First-principles data

PBEsol+DMFT predicts that MnFe2Si3 (#65) (on the lattice of MnFe2Ge3) has a calculated band gap of 0.0 eV.

HSE06 gives Ag2InSbSe4 (#119) (+1% biaxial strain in the (001) plane, other dimensions held) a calculated band gap of 0.0 eV.